| Formula | Space group | System | Method | Result |
|---|---|---|---|---|
| Cd2Bi | Fd-3m | - | PET-OMat-S (machine-learned potential) | mean atomic volume 26.1 Å³/atom |
| MnB2VO6 | R-3 | +2.25% shear strain between [11-20] and [1-100] | vdW-DF-C09 | density of states N(E) averaged over approximately E_F ± 0.2 eV 0.430 states/eV per atom; DOS spin polarization near E_F 100 %; largest atomic spin magnetic moment 4.061 μ_B; E(ε) − E(0) 1.405 meV/atom; shear stress 2.269 GPa |
| La2RuAlO6 | P4/mmm | - | r2SCAN meta-GGA | density of states N(E) averaged over approximately E_F ± 0.2 eV 0.258 states/eV per atom |
| RuO2 | P42/mnm | +2% biaxial strain in the (001) plane | DFT (PBE) | density of states N(E) averaged over approximately E_F ± 0.2 eV 0.661 states/eV per atom |